Simulation summary

Q: What does r2SCAN on r2SCAN+rVV10 geometries give for the reaction Si-H + H2 → Si-H + H2 of one molecule with one Si-H bond in hydrogenated amorphous silicon carbide (a-SiC:H, 42 at.% H, Si40C44H60 cell) (attack at a single representative 1.48 Å bond, on a four-coordinate Si with H at 1.48 Å and C at 1.85, 1.87 and 1.89 Å, departing H bound to 1 Si) (remark: not checked against measurements; the glass is a bond-switching model)?
A: The pre-reaction complex (PRC) formation energy from the free gas molecule and the empty glass host is 0.01 eV.

Q: What does rev-vdW-DF2 on r2SCAN+rVV10 geometries give for the reaction Si-O + NH3 → Si-NH2 + H-O of one molecule with one Si-O bond in amorphous Si2N2O (at one 1.61 Å bond picked as typical, with the attacked Si bonded to 3 O and 1 N, and the leaving O to 2 Si at an angle of 122° to the bond) (remark: not checked against measurements; a learned potential made the glass; other bonds change too)?
A: The pre-reaction complex (PRC) formation energy from the free gas molecule and the empty glass host is 0.26 eV.